Computed values

Q: What does LAK on r2SCAN geometries give for a Zn atom (bonded to 4 O; 3.73 Å from the defect) (the higher in coupling of 2 such) at an O vacancy holding one H (charge +1; as H on metal; the missing O was bonded to 4 Zn; nearest metals Zn at 2.0 Å, Zn at 2.0 Å, Zn at 2.0 Å, Zn at 3.0 Å and Zn at 3.4 Å) in a-In–Ga–Zn–O with cation ratio In:Ga:Zn = 1:1:4 (remark: such values missed their lab check; a learned potential made the glass)?
A: The ⁶⁷Zn C_Q is 17.5 MHz.